{"compound": "gaseous LaCl3(thf)⁻", "system": "doublet, anion of: trichloro(tetrahydrofuran)lanthanum", "method": "ωB97X-D3(BJ)", "q_Hirshfeld(La) [e]": 0.20, "lowest net atomic charge on Cl from Hirshfeld population analysis [e]": -0.43, "most positive Hirshfeld charge on a single Cl atom [e]": -0.40, "Hirshfeld charge on the tetrahydrofuran ligand [e]": 0.03, "spin population (Hirshfeld) of the lanthanum atom": 0.88, "per-atom Cl Hirshfeld spin population": 0.01}